Simulation summary

Formula	Space group	Method	Remark	E$_{mix}$ (ref. CsRbBr$_{2}$ and CsRbI$_{2}$, both P-6m2) [meV per atom]
CsRbIBr	Imm2	r²SCAN+D3(BJ)	doubtful: it includes the strain energy of another functional's geometry	9.395